{"formula": "Cu at the Al Σ11 (113) symmetric tilt GB with [1-10] tilt axis (fcc)", "case": "most stable interstitial segregation site, A = 0.93 nm² per solute atom", "xc": "DFT (r2SCAN)", "remark": "this method missed its lab check", "segregation energy ΔE_seg from a bulk Al substitutional site (negative if bound) [eV]": 0.29}